Calculated properties

Task: estimate the LAK on r2SCAN geometries result for a Zn atom (bonded to 4 O; to 5 O without the defect; 2.42 Å from the defect) at an O vacancy holding two H (charge 0; as two H on metals; the missing O was bonded to 1 Ga and 3 Zn; nearest metals Ga at 1.7 Å, Zn at 2.2 Å, Zn at 2.4 Å, Zn at 2.5 Å and Zn at 3.3 Å) in amorphous ternary oxide containing gallium and zinc in a mole ratio of 1 to 2 (remark: such values missed their lab check; a learned potential made the glass; includes a lasting rearrangement of the glass).
Answer: ⁶⁷Zn quadrupolar coupling constant C_Q 23.5 MHz

Q: What does DFT-r2SCAN give for a Zn atom (bonded to 3 O; to 4 O without the defect; 3.00 Å from the defect) at an O vacancy holding two H (charge +2; as one H on metal and a hydroxyl; the missing O was bonded to 1 In and 3 Zn; nearest metals In at 1.9 Å, Zn at 2.2 Å, Zn at 2.2 Å, Zn at 2.3 Å and In at 3.3 Å) in amorphous In-Zn oxide (In:Zn = 1:3) (remark: such values missed their lab check; a learned potential made the glass)?
A: The ⁶⁷Zn quadrupolar coupling constant C_Q is 42.2 MHz and the quadrupole asymmetry parameter η is 0.64.

Q: What does DFT-r2SCAN give for a Zn atom (bonded to 4 O; 3.09 Å from the defect) at interstitial H (charge -1; as a hydroxyl; nearest metals Zn at 2.4 Å, Ga at 2.4 Å, Zn at 2.5 Å, Zn at 2.7 Å and Zn at 2.7 Å) in amorphous ternary oxide containing gallium and zinc in a mole ratio of 1 to 5 (remark: such values missed their lab check; a learned potential made the glass; metals trap two of the electrons, and in HSE06 such forms are almost never as stable as charge +1; includes a lasting rearrangement of the glass)?
A: The ⁶⁷Zn quadrupolar coupling constant C_Q is 25.1 MHz and the quadrupole asymmetry parameter η is 0.79.

Task: estimate the HSE06 on r2SCAN geometries result for a Zn atom (bonded to 4 O; 3.70 Å from the defect) at an O vacancy holding two H (charge 0; as two H on metals; the missing O was bonded to 1 In, 1 Ga and 1 Zn; nearest metals Zn at 2.1 Å, Ga at 2.2 Å, In at 2.6 Å, Ga at 2.8 Å and Zn at 3.1 Å) in amorphous 1:4:1 indium-gallium-zinc oxide (remark: such values missed their lab check; a learned potential made the glass).
Answer: ⁶⁷Zn quadrupolar coupling constant C_Q 25.0 MHz

Task: estimate the DFT-r2SCAN result for a Zn atom (bonded to 4 O at 1.90 to 2.15 Å) in amorphous ternary oxide containing indium and zinc in a mole ratio of 1 to 2 (defect-free, quenched sample 5) (remark: such values missed their lab check; a learned potential made the glass).
Answer: ⁶⁷Zn quadrupolar coupling constant C_Q 29.6 MHz and quadrupole asymmetry parameter η 0.70

Q: What does DFT-r2SCAN give for a Zn atom (bonded to 4 O; 2.87 Å from the defect) at interstitial H (charge -1; as a hydroxyl; nearest metals Zn at 2.3 Å, Zn at 2.5 Å, Zn at 2.6 Å, Zn at 2.6 Å and Ga at 2.8 Å) in amorphous Ga-Zn oxide (Ga:Zn = 1:1) (remark: such values missed their lab check; a learned potential made the glass; metals trap two of the electrons)?
A: The ⁶⁷Zn quadrupolar coupling constant C_Q is 9.9 MHz and the quadrupole asymmetry parameter η is 0.74.

Task: estimate the LAK on r2SCAN geometries result for a Zn atom (with a share of the trapped electrons; neighbours O at 1.93, 2.00 and 2.12 Å; nearest metal Ga at 2.58 Å; 1.67 Å from the defect) at an O vacancy with one H 2.4 Å away (charge -1; as H on metal; the missing O was bonded to 2 Ga and 1 Zn; the metals nearest to the vacant site are Ga at 1.5 Å, Zn at 1.7 Å, Ga at 2.1 Å, Ga at 2.6 Å and Ga at 2.9 Å) in amorphous ternary oxide containing gallium and zinc in a mole ratio of 5 to 1 (remark: such values missed their lab check; a learned potential made the glass; metals trap two of the electrons; the sign means little, as η is near 1).
Answer: ⁶⁷Zn quadrupolar coupling constant C_Q 13.5 MHz and quadrupole asymmetry parameter η 1

Task: estimate the DFT-r2SCAN result for a Zn atom (bonded to 4 O at 1.94 to 2.00 Å) (the higher in coupling of 2 such) in amorphous ternary oxide containing indium and zinc in a mole ratio of 1 to 5 (defect-free, quenched sample 3) (remark: such values missed their lab check; a learned potential made the glass).
Answer: ⁶⁷Zn quadrupolar coupling constant C_Q 17.4 MHz and quadrupole asymmetry parameter η 0.54